r²SCAN run on cubic GaSb, complex formed by a Te-on-Sb substitution and a Si-on-Sb substitution, Cs-symmetric defect, net charge 0 finished: mean distance from Si to 4 Ga neighbours (for the defect's Si, 64-site cell, one k-point) = 2.428 Å, net spin moment = 0 μB